Calculated properties

tetragonal K2BaO4 (I4/mmm, tetragonal) was studied in HSE06, where its theoretical bandgap energy equals 1.22 eV.
monoclinic La2GeTe4 (P21/m, monoclinic) was studied in r²SCAN+rVV10, where its formation energy equals -1.29 eV per atom.
Within r²SCAN+rVV10, monoclinic WIr2Te6 (P21/m, monoclinic) is found to have a mean atomic volume of 25.1 Å³ per atom.
monoclinic TiIn6CaNa8S16 (P2/m, monoclinic) was studied in HSE06, where its ρ equals 3.64 g cm⁻³.
monoclinic Ni3O4 (C2/m, monoclinic) was studied in r²SCAN+U, where its maximum local magnetic moment equals 1.68 μ_B, its μ_0M_s equals 0.00 T, its abs(P(E_F)) equals 100 % and its energetic preference for ferromagnetism over the lowest-lying alternative ordering equals -48 meV per magnetic atom.
Within r²SCAN, HfW4C5 (P63/mmc) is found to have a formation energy of -0.31 eV per atom.
orthorhombic Mn3CuLiTe4 (Pna21, orthorhombic) (transition: Néel) was studied in r²SCAN linear response, Monte Carlo, where its T_N (linear response) equals 193 K.
Within r²SCAN, monoclinic Zr3MnN5 (Cm, monoclinic) is found to have a magnetization M of 0.00 μB/atom.